Within vdW-DF2, a neutral Cd-site vacancy in a sheet of MgCdCl4 (24-site supercell) is found to have a VBM depth below vacuum of 7.62 eV.